Calculated properties

orthorhombic LiZnTa₄O₁₂ (Cmmm) by r2SCAN meta-GGA → density 7.92 g/cm³, energy above competing phases 80 meV/atom, cohesive energy 6.57 eV/atom, states at Fermi level 0.42 per eV per atom